First-principles data

## Ag₂YMg (No. 123)
PET-OMat-S (machine-learned potential) results
remark: without LO-TO splitting
ω_max(Γ): 194 cm⁻¹

## Cd₃MgPo₄ (No. 215)
PBEsol results
remark: without LO-TO splitting
ω_max(Γ): 224 cm⁻¹

## Pt₂CoSc₃ (No. 123)
MACE-MPA-0 (machine-learned potential) results
remark: without LO-TO splitting
ω_max(Γ): 266 cm⁻¹

## Al₂CrNb₃Si₂ (No. 156)
PET-OMat-S (machine-learned potential) results
remark: without LO-TO splitting
ω_max(Γ): 437 cm⁻¹

## AlAgTe₂ (No. 38)
PBEsol results
remark: without LO-TO splitting
ω_max(Γ): 338 cm⁻¹

## Pd₅NbSi (No. 123)
PET-OMat-S (machine-learned potential) results
remark: without LO-TO splitting
ω_max(Γ): 327 cm⁻¹

## NaInMoF6 (P312)
PET-OMat-S (machine-learned potential) results
remark: without LO-TO splitting
ω_max(Γ): 537 cm⁻¹

## Ta3Hf2W3 (Immm)
PET-OMat-S (machine-learned potential) results
remark: without LO-TO splitting
ω_max(Γ): 178 cm⁻¹